Simulation summary

With r2SCAN meta-GGA, we obtain for amorphous indium-tungsten-zinc oxide with a cation ratio of In:W:Zn = 3:1:2 (remark: a learned potential made the glass; not checked against measurements) a mean indium–oxygen bond length of 2.183 angstrom, a mean tungsten–oxygen bond length of 1.921 angstrom, a mean zinc–oxygen bond length of 2.018 angstrom, an average coordination number of indium of 5.54, an average coordination number of tungsten of 5.58 and an average coordination number of zinc of 4.26.
With r2SCAN meta-GGA, we obtain for amorphous In-Si oxide (In:Si = 5:1) (remark: a learned potential made the glass; not checked against measurements) a mean indium–oxygen bond length of 2.187 angstrom, a mean silicon–oxygen bond length of 1.632 angstrom, an average coordination number of indium of 5.58, an average coordination number of silicon of 4.00 and an average coordination number of oxygen of 3.36.